First-principles data

* aqueous [LaF5]²⁻, trigonal bipyramidal, singlet: B3LYP-D4/C-PCM with no outer waters highest harmonic wavenumber 362 cm-1
* β-Si3N4(0001) surface terminated with 6.0 NH2 and 6.0 NH per nm², band of the rock of NH2 bonded to Si (one mode per cell) at the reacting site after the step N-H* + SiMe2(NMe2)2 → N-SiMe2(NMe2)* + HNMe2, cell area 1.5 nm²: GGA-PBEsol (remark: not checked against measurements; the product may have lower forms; rough, from few k-points) infrared intensity (per cell, summed over both in-plane directions) 100 km/mol
* one Bi atom on free-standing pristine monolayer 1T-PtS2, where it lands, in a periodic sheet of 48 atoms: HSE06+rVV10 on r2SCAN+rVV10 geometries highest filled level relative to the vacuum (on the atom's side) -5.59 eV, lowest empty level relative to the vacuum (on the atom's side) -4.60 eV
* isolated Mn⁰–Lu⁰ atom pair, vs. Ecm, classical scattering on the repulsive part of V(r), lowest state found: scalar-relativistic PBE0 (remark: not checked against measurements) momentum-transfer cross section (at 100 eV) 3.81 Å², momentum-transfer cross section (at 300 eV) 2.50 Å², momentum-transfer cross section (at 1000 eV) 1.47 Å², momentum-transfer cross section (at 3000 eV) 0.813 Å²
* surface reaction CH3OH(ads) → CH2OH(ads) + H(ads) on Ru(0001) precovered with 1.9 ethylcyclopentadienyl groups per nm², surface cell area 1.59 nm²: harmonic transition-state theory on rev-vdW-DF2 (remark: this method missed its lab check on clean surfaces' barriers) log10 of the forward rate constant in s⁻¹ (200 °C) 5.1, log10 of the forward rate constant in s⁻¹ (300 °C) 6.2, log10 of the forward rate constant in s⁻¹ (400 °C) 6.9, log10 of the backward rate constant in s⁻¹ (300 °C, per site at unit coverages) 4.3
* GaAl7N8 (Cm), Mg on Ga's site, an ordered alloy, with the pure elements as reservoirs: r2SCAN with HSE06 band edges (remark: not checked against measurements) formation energy with Fermi level in mid gap -0.01 eV, most stable charge with Fermi level in mid gap -1 e
* aqueous cleavage of the Si-C bond of Si(OH)3-CH=CH2 (a cluster model of a low-k film, as made or after a plasma) by OH⁻, 3 additional explicit water molecules, 1 M etchant, associative mechanism: ωB97M-V/C-PCM//B3LYP-D4 (remark: this method missed its lab check; the change with temperature is unreliable; B3LYP-D4 and ωB97M-V disagree, so the saddle may be misplaced) log10 of the Eyring rate per bond in s⁻¹ (80 °C, 1 mol/L of etchant) -2.2
* reaction MoCp(CO)2(NO)* + O* → Mo(cyclo[CCHCHCHCH])(CO)2(NO)* + OH* on Mo(321): rev-vdW-DF2 (remark: this method missed its lab check) activation barrier from the separately adsorbed reactants 2.01 eV
* HF attack on Ge(OH)3-OH in water with cleavage of the Ge-O bond, 3 additional explicit water molecules, 1 M etchant, associative mechanism: ωB97M-V/C-PCM//B3LYP-D4 (remark: this method missed its lab check) Gibbs energy barrier at 25 °C (largest rise from the reactants or any minimum reached first) 40.8 kJ/mol, log10 of the Eyring rate per bond in s⁻¹ (25 °C, 1 mol/L of etchant) 5.6
* isolated Hf⁰–Au⁰ atom pair, lowest state found, impact parameter b = 0, vs. Ecm: scalar-relativistic r2SCAN (remark: not checked against measurements) distance of closest approach (at 300 eV) 0.998 Å, distance of closest approach (at 1000 eV) 0.767 Å, distance of closest approach (at 3000 eV) 0.582 Å
* the aqueous oxidation of the Si-H bond of Si(GeH3)(SiH3)(OH)-H (a cluster model of SiGe) by HO2⁻, 3 further explicit waters, etchant at 1 mol/L, multistep oxidation: LC-ωPBE-D3(BJ)/SMD//B3LYP-D4 (remark: this method missed its lab check) Gibbs energy barrier at 25 °C (largest rise from the reactants or any minimum reached first) 88.3 kJ/mol, log10 of the Eyring rate per bond in s⁻¹ (25 °C, 1 mol/L of etchant) -2.7
* aqueous equilibrium [SnF3]⁻ + F⁻ ⇌ [SnF4]²⁻: LC-ωPBE-D3(BJ)/SMD//B3LYP-D4 with no outer waters (remark: the same calculation in ωB97M-V/SMD missed its lab check; the method's mean absolute error on like measurements is 8.8 log units) log10 of the binding constant at 25 °C 0.4
* bulk CuCl2 (C2/m), etch reaction CuCl2(s) + 2 NH3(g) → CuCl2(NH3)2(g): RPBE//r2SCAN+rVV10 (remark: only r2SCAN+rVV10 has a lab check's verdict) overall reaction energy per atom removed -0.96 eV
* gaseous SnH2(CO)⁻, doublet, anion of: carbonyldihydridotin: ωB97X-D3(BJ) zero-point energy 0.458 eV, lowest harmonic wavenumber 98 cm-1, highest harmonic wavenumber 1828 cm-1
* W_S–V_S complex with both defects in the same S plane of free-standing monolayer 2H-WS2: rev-vdW-DF2 (remark: not checked against measurements) binding energy (positive if they attract) (between neutral defects) 0.99 eV
* a-SiO2 with a surface OH coverage of 4.1 per nm², tricarbonyl(2,3-dimethylbutadiene)ruthenium adsorbed on a full inhibitor layer of bis(dimethylamino)dimethylsilane (bound by SiMe2(NMe2)2 + H* → SiC4H12N* + C2H7N; 2.1 per nm²), 1.45 nm² supercell: r2SCAN+rVV10 (remark: one patch of a glass that a learned potential made; the slab has a lower form) shortest distance from the molecule's H to an inhibitor's H 2.21 Å, height of the precursor's Ru above the undisturbed layer's top heavy atom 1.4 Å, net Bader charge of the adsorbed molecule -0.01 e
* a-In–Ga–Zn–O with cation ratio In:Ga:Zn = 1:3:2, O atom (bonded to 1 In, 1 Ga and 1 Zn; 2.54 Å from the defect) at an O vacancy (charge 0; the missing O was bonded to 3 Ga; nearest metals Ga at 1.4 Å, Ga at 1.7 Å, Ga at 1.9 Å, Zn at 3.5 Å and Zn at 3.5 Å): r2SCAN meta-GGA (remark: not checked against measurements; a learned potential made the glass; with the core hole its sign may differ) initial-state O 1s binding-energy shift (relative to its element's mean in the defect-free film) -0.18 eV, initial-state O 1s binding-energy shift (relative to the same atom without the defect) 0.00 eV
* hydroxylated anatase TiO2(001) with 4.7 terminal OH/nm², reaction O-H* + MoO2Cl2 → O-MoO2Cl* + HCl (first ligand exchange), 1.28 nm² surface cell: r2SCAN+rVV10 (remark: this method missed its lab check on barriers; a more strongly bound state lies off this path) activation barrier (from the adsorbed state) 0.53 eV, overall barrier (largest rise from any state to a later one, desorption included) 0.82 eV
* amorphous indium-zinc oxide (1:2 In:Zn), In atom (neighbours O at 2.07, 2.09, 2.15, 2.34 and 2.36 Å; H at 2.18 Å; nearest metal Zn at 3.11 Å; 2.18 Å from the defect) at interstitial H (charge 0; as H on metal; nearest metals Zn at 1.8 Å, Zn at 2.0 Å, In at 2.2 Å, Zn at 3.1 Å and Zn at 3.1 Å): LAK on r2SCAN geometries (remark: a learned potential made the glass; the structure isn't a minimum in HSE06; this form is never the stable one in HSE06) net s spin on the atom (in its PAW sphere) -0.006 electrons, net p spin on the atom (in its PAW sphere) -0.003 electrons, net d spin on the atom (in its PAW sphere) 0.006 electrons
* reaction Ni(dmap)2(g) + 2 SiH3CH3(g) → NiSi2(s) + CH3N(CH3)CH2C(CH3)O(g) + CH3NCH2(g) + HCHO(g) + C2H2(g) + 5 H2(g) + 2 CH3(g), dmap: 1-dimethylamino-2-propoxide: r2SCAN+rVV10//rev-vdW-DF2 (remark: this method missed its lab check, putting depositions too far uphill) electronic reaction energy 9.04 eV, reaction free energy with each gas at 1 bar (200 °C) 2.18 eV, reaction free energy with each gas at 1 bar (300 °C) 0.98 eV, reaction free energy with each gas at 1 bar (400 °C) -0.23 eV
* monoclinic zirconium oxide, Co atom occupying a Zr lattice site (Co(Zr)): r2SCAN with HSE06 band edges (remark: a charge may not be stable; this method missed its lab check) lowest stable charge -3 e
* amorphous InGaZnO4 quenched at 270 K/ps, O atom (bonded to 2 In and 1 Ga; to 3 In and 1 Ga without the defect; 3.39 Å from the defect) at interstitial H (charge +1; as a hydroxyl; nearest metals Ga at 2.5 Å, In at 2.7 Å, Zn at 3.0 Å, In at 3.2 Å and Ga at 3.6 Å): LAK on r2SCAN geometries (remark: such values missed their lab check; a learned potential made the glass; the sign means little, as η is near 1) quadrupole coupling C_Q of ¹⁷O -4.41 MHz
* a-In–Ga–Zn–O with cation ratio In:Ga:Zn = 3:1:2, O atom (bonded to 3 In and 1 Zn; 2.88 Å from the defect) at an O vacancy holding two H (charge 0; as two H on metals; the missing O was bonded to 4 In; nearest metals In at 1.9 Å, In at 2.2 Å, In at 2.4 Å, In at 2.4 Å and Ga at 3.4 Å): r2SCAN meta-GGA (remark: such values missed their lab check; a learned potential made the glass) quadrupole coupling C_Q of ¹⁷O -1.70 MHz, field-gradient asymmetry η 0.17
* adsorbed CO on clean MgO(100), molecularly adsorbed at 0.71 per nm²: rev-vdW-DF2//r2SCAN+rVV10 adsorption energy (negative if bound) -0.25 eV